Calculated properties

## AlB2-type ThAl$_{2}$ (11$\bar{2}$0) surface, 11.0 Å thick film
r2SCAN results
workfunction: 4.10 eV

## Cu (copper), film, in (111) orientation,, slab thickness of about 8 Å
LDA results
workfunction: 5.15 eV